DFT results

Calculations on a sheet of CrCo3S4Br4 with DFT (r2SCAN) yield a magnetic moment of 0.25 Bohr magnetons per atom.
With LAK, we obtain for MgSn₃O₄ (Amm2) an electron band mass of 0.32 m0.